Compound & Symmetry & Case & Functional & Remark & Result \\
\hline
polar Pca2₁ Hf$_{0.5}$Zr$_{0.5}$O$_{2}$ containing Cd on 9.38% of cation sites together with compensating O-site vacancies on 4.69% of O sites & - & fully relaxed (zero stress), one Zr$_{15}$Hf$_{14}$Cd$_{3}$O$_{61}$ SQS realization, single ferroelectric domain, Voigt axes 1 ∥ long lattice vector and 3 ∥ P counted from fluorite & r2SCAN+rVV10 & not checked against measurements; the polar phase is strongly distorted; a more distorted form of the stress-free polar phase is lower & elastic constant C11 315 GPa; elastic constant C22 378 GPa; elastic constant C33 380 GPa; elastic constant C23 131 GPa; elastic constant C13 115 GPa; elastic constant C12 129 GPa \\
Bi_Cl in free-standing monolayer BiOCl & - & - & DFT-HSE06 & such values missed their lab check & transition level above valence band (0/-1) 2.49 eV; transition level below conduction band (0/-1) 1.28 eV; transition level relative to the vacuum level (0/-1) -5.69 eV; transition level above valence band (-1/-2) 2.80 eV; transition level below conduction band (-1/-2) 0.97 eV; transition level relative to the vacuum level (-1/-2) -5.38 eV \\
TiSi & Pnma & 0.2 at.% excess Si & r2SCAN + dilute-defect thermodynamics & this method missed its lab check on diffusion in compounds & effective activation energy at 300 °C of diffusion by the Si vacancy, formation plus migration (along c) 7.08 eV; effective activation energy at 300 °C of diffusion by the Ti vacancy, formation plus migration (along c) 3.99 eV; effective activation energy at 300 °C of diffusion by the divacancy, formation plus migration (along c) 5.80 eV; effective activation energy at 300 °C of diffusion by the Si interstitial, formation plus migration (along c) 4.09 eV \\
CuAl$_{2}$ & I4/mcm & freestanding NW (wire axis ∥ [001], D = 1.91 nm), Al$_{64}$Cu$_{32}$ per period, 96 atoms in total & RPBE on rescaled r2SCAN geometries & this method missed its lab check on elements' work functions & work function 4.24 eV \\